TiSi2 (titanium disilicide) (space group #63), Re diffusion via vacancies, on the Ti site, paired with a V_Ti, axes a < c < b by RPBE on r2SCAN geometries (remark: the same calculation in r2SCAN missed its lab check; an upper bound) => activation energy of diffusion at a fixed vacancy concentration 4.12 eV
PtAl2 (platinum dialuminide) (space group #225), Cr diffusion via vacancies, substitutional on the Al site, paired with V_Al by PBEsol on r2SCAN geometries (remark: the same calculation in r2SCAN missed its lab check) => activation energy of diffusion at a fixed vacancy concentration 0.95 eV
MoSi2 (molybdenum disilicide) (space group #139), Cd diffusion via vacancies, substitutional on the Si site, paired with V_Si by PBEsol on r2SCAN geometries (remark: the same calculation in r2SCAN missed its lab check; may not be converged with the cell's size) => activation energy of diffusion at a fixed vacancy concentration 0.83 eV
W2C (tungsten semicarbide) (space group #162), Ir diffusion via vacancies, substitutional on the W site, paired with V_W by PBEsol on r2SCAN geometries (remark: the same calculation in r2SCAN missed its lab check) => activation energy of diffusion at a fixed vacancy concentration 2.49 eV
ZrSi2 (zirconium disilicide) (space group #63), Al diffusion via vacancies, substitutional on the Si site, bound to V_Si, lattice parameters c < a < b by PBEsol on r2SCAN geometries (remark: the same calculation in r2SCAN missed its lab check) => activation energy of diffusion at a fixed vacancy concentration 1.24 eV
TaN (space group P-62m), Be migration by the vacancy mechanism, on Ta's site, paired with a vacancy of Ta by RPBE on r2SCAN geometries (remark: the same calculation in r2SCAN missed its lab check; may not be converged with the cell's size) => activation energy of diffusion at a fixed vacancy concentration 3.91 eV
Ru2Al3 (space group I4/mmm), Cr migration by the vacancy mechanism, on Ru's site, paired with a vacancy of Ru by PBEsol on r2SCAN geometries (remark: the same calculation in r2SCAN missed its lab check; an upper bound) => activation energy of diffusion at a fixed vacancy concentration 3.09 eV
MoP (space group P-6m2), Nb migration by the vacancy mechanism, on Mo's site, paired with a vacancy of Mo by optB86b-vdW on r2SCAN geometries (remark: the same calculation in r2SCAN missed its lab check; a structure wasn't relaxed in its final electronic state) => activation energy of diffusion at a fixed vacancy concentration 4.03 eV
NbSi2 (niobium disilicide) (space group #180), Ag diffusion via vacancies, substitutional on the Si site, paired with V_Si by RPBE on r2SCAN geometries (remark: the same calculation in r2SCAN missed its lab check) => activation energy of diffusion at a fixed vacancy concentration 0.67 eV
RhAl (space group Pm-3m), Ag migration by the vacancy mechanism, on Al's site, paired with a vacancy of Al by PBEsol on r2SCAN geometries (remark: the same calculation in r2SCAN missed its lab check) => activation energy of diffusion at a fixed vacancy concentration 2.73 eV
IrAl (space group Pm-3m), Ti migration by the vacancy mechanism, on Al's site, paired with a vacancy of Al by r²SCAN (remark: this method missed its lab check; the ideal crystal is unstable in this method) => activation energy of diffusion at a fixed vacancy concentration 3.43 eV
MoC (molybdenum monocarbide) (space group #187), Ag diffusion via vacancies, substitutional on the C site, paired with V_C by optB86b-vdW on r2SCAN geometries (remark: the same calculation in r2SCAN missed its lab check; an upper bound) => activation energy of diffusion at a fixed vacancy concentration 2.07 eV
HfN (hafnium mononitride) (space group #225), vanadium diffusion via vacancies, substitutional on the Hf site, paired with V_Hf by r²SCAN (remark: this method missed its lab check) => activation energy of diffusion at a fixed vacancy concentration 4.01 eV
MoN (molybdenum mononitride) (space group #62), Zr diffusion via vacancies, on the Mo site, paired with a V_Mo, axes b < c < a by RPBE on r2SCAN geometries (remark: the same calculation in r2SCAN missed its lab check; the perfect host can distort, which makes this less sure; a structure wasn't relaxed in its final electronic state) => activation energy of diffusion at a fixed vacancy concentration 2.57 eV
HfB2 (hafnium diboride) (space group #191), Co diffusion via vacancies, substitutional on the Hf site, paired with V_Hf by PBEsol on r2SCAN geometries (remark: the same calculation in r2SCAN missed its lab check; may not be converged with the cell's size; an upper bound) => activation energy of diffusion at a fixed vacancy concentration 4.77 eV
IrO2 (iridium dioxide) (space group #136), Mg diffusion via vacancies, substitutional on the Ir site, paired with V_Ir by PBEsol on r2SCAN geometries (remark: the same calculation in r2SCAN missed its lab check; a structure wasn't relaxed in its final electronic state) => activation energy of diffusion at a fixed vacancy concentration 5.00 eV